According to PBEsol on rescaled r²SCAN geometries, a free-standing 0.49 nm diameter [010] nanowire of Cu3Al (Pmmn) (with the a axis shorter than b, 8 atoms per repeat, as Al2Cu6) (remark: not checked against measurements; run without spin, though it may be magnetic) has an excess energy over the bulk crystal (0 K) of 1.150 eV/atom and an excess energy per nominal surface area (0 K) of 1.88 J/m². According to RPBE on rescaled r²SCAN geometries, a free-standing 0.47 nm thick (110) film of TaC (Fm-3m) (3 atomic layers) (remark: not checked against measurements) has an excess energy over the bulk crystal (0 K) of 0.933 eV/atom and an excess energy per nominal surface area (0 K) of 3.13 J/m². According to PBEsol on rescaled r²SCAN geometries, an isolated 0.2 nm thick (11-20) slab of Al3Cu2 (P-3m1) (1 atomic layer) (remark: not checked against measurements) has an excess energy over the bulk crystal (0 K) of 1.092 eV/atom and an excess energy per nominal surface area (0 K) of 1.24 J/m². According to PBEsol on rescaled r²SCAN geometries, an isolated 1.82 nm thick (111) slab of niobium metal (Im-3m) (19 atomic layers) (remark: not checked against measurements) has an excess energy over the bulk crystal (0 K) of 0.321 eV/atom and an excess energy per nominal surface area (0 K) of 2.61 J/m². At the DFT-r2SCAN level, a free-standing 0.47 nm diameter [2-1-10] nanowire of Ti (P63/mmc) (3 atoms per repeat) (remark: not checked against measurements; magnetic here, unlike the bulk, perhaps spuriously) shows an excess energy over the bulk crystal (0 K) of 2.045 eV/atom and an excess energy per nominal surface area (0 K) of 2.25 J/m². According to RPBE on rescaled r²SCAN geometries, a free-standing 1.01 nm diameter [110] nanowire of ScAl (Pm-3m) (20 atoms per repeat, as Al10Sc10) (remark: not checked against measurements) has an excess energy over the bulk crystal (0 K) of 0.659 eV/atom and an excess energy per nominal surface area (0 K) of 1.36 J/m². According to PBEsol on rescaled r²SCAN geometries, an isolated 1.1 nm thick (100) slab of purple gold (Fm-3m) (7 atomic layers, both faces Al-terminated) (remark: not checked against measurements) has an excess energy over the bulk crystal (0 K, surplus atoms referred to Al metal) of 0.330 eV/atom and an excess energy per nominal surface area (0 K, surplus atoms referred to Al metal) of 1.62 J/m². At the PBEsol on rescaled r²SCAN geometries level, an isolated 1.13 nm thick (101) slab of titanium trialuminide (I4/mmm) (D022 structure, 13 atomic layers, both faces Al-terminated and cut 0.87 Å above the next Al layer) (remark: not checked against measurements) shows an excess energy over the bulk crystal (0 K, surplus atoms referred to Al metal) of 0.292 eV/atom and an excess energy per nominal surface area (0 K, surplus atoms referred to Al metal) of 1.70 J/m². At the RPBE on rescaled r²SCAN geometries level, an isolated 0.66 nm thick (101) slab of Al3Ru2 (I4/mmm) (11 atomic layers, both faces Al-terminated and cut 0.58 Å above the next Al layer) (remark: not checked against measurements) shows an excess energy over the bulk crystal (0 K, surplus atoms referred to Al metal) of 0.396 eV/atom and an excess energy per nominal surface area (0 K, surplus atoms referred to Al metal) of 1.52 J/m². According to PBEsol on rescaled r²SCAN geometries, an isolated 0.78 nm thick (10-10) slab of tantalum disilicide (P6222) (11 atomic layers, both faces Si-terminated and cut 0.66 Å above the next Si layer) (remark: not checked against measurements) has an excess energy over the bulk crystal (0 K, surplus atoms referred to diamond Si) of 0.484 eV/atom and an excess energy per nominal surface area (0 K, surplus atoms referred to diamond Si) of 2.11 J/m². According to RPBE on rescaled r²SCAN geometries, a freestanding [110]-oriented nanowire, 1.71 nm in diameter, of titanium monoaluminide (P4/mmm) (indices of the four-atom cell, 40 atoms per repeat, as Al20Ti20) (remark: not checked against measurements) has an excess energy over the bulk crystal (0 K) of 0.433 eV/atom and an excess energy per nominal surface area (0 K) of 1.80 J/m². According to DFT-r2SCAN, a freestanding [100]-oriented nanowire, 0.57 nm in diameter, of ditungsten nitride (I41/amd) (9 atoms per repeat, as W6N3) (remark: not checked against measurements; partly reconstructed from the ideal cut; magnetic here, unlike the bulk, perhaps spuriously) has an excess energy over the bulk crystal (0 K) of 1.308 eV/atom and an excess energy per nominal surface area (0 K) of 2.46 J/m².